Computed values

Q³ α-cristobalite SiO2(101) surface (4.9 SiOH nm⁻²), band of the antisymmetric Si-O stretch of O bonded to two Si (one mode per cell) at the reacting site after the step O-SiMe3* + Si2Cl6 → O-Si(SiCl3)Cl2* + SiMe3Cl (earlier: SiMe3(NMe2) binds at O-H and loses NMe2 as HNMe2; SiCl3 = trichlorosilyl), slab model with a cell area of 1.6 nm² | rev-vdW-DF2 (remark: such values missed their lab check in r2SCAN+rVV10; the product may have lower forms) | vibrational frequency in the harmonic approximation 1073 cm⁻¹
GaAs (space group F-43m) doped with 6.9×10²⁰ cm⁻³ Ti occupying 3.12% of the Ga sublattice, neutral dopants in a periodic supercell, lattice constants fixed at the undoped r2SCAN values, -42m site symmetry, without SOC | TASK on r2SCAN geometries (remark: not checked against measurements; another form is close in energy, and other methods may prefer it) | valence-band shift ΔE_v relative to the undoped crystal, aligned at the host cores -0.100 eV | spectral weight P_Km(k) of the valence band edge state 92 % | proportion of the VBM wavefunction residing on Ti 4.1 % | VBM spin splitting (minority − majority) 0.033 eV | change in CBM energy due to doping, with the host atom cores as reference 0.044 eV | conduction-band-edge spectral weight after doping 90 %